Simulation summary

r2SCAN gives the Cu-Zn-Ga compound Cu₅Zn₅Ga₂ (space group R-3m) a mean Bader basin volume V_Bader of Cu of 13.2 Å^3, a mean Bader basin volume V_Bader of Zn of 13.3 Å^3 and a mean Bader basin volume V_Bader of Ga of 15.6 Å^3.
r2SCAN gives W₂NiB₂ (tungsten nickel boride) (space group P4/mbm) a mean Bader basin volume V_Bader of W of 12.5 Å^3, a mean Bader basin volume V_Bader of Ni of 10.1 Å^3 and a mean Bader basin volume V_Bader of B of 8.2 Å^3.
r2SCAN predicts that the Fe-Mn-Sn compound Fe₂MnSn (space group I4mm) has a mean Bader basin volume V_Bader of Fe of 13.4 Å^3, a mean Bader basin volume V_Bader of Mn of 12.5 Å^3 and a mean Bader basin volume V_Bader of Sn of 19.2 Å^3.
r2SCAN gives As₂Ba₂Co₂N (space group P-1) a mean Bader basin volume V_Bader of Ba of 26.0 Å^3, a mean Bader basin volume V_Bader of Co of 13.8 Å^3, a mean Bader basin volume V_Bader of As of 27.8 Å^3 and a mean Bader basin volume V_Bader of N of 14.0 Å^3.